Simulation summary

- Cu2C2N2SeS (space group Pm), 1 + 1 superlattice: r²SCAN directionally averaged hole effective mass (harmonic mean) 0.613 m₀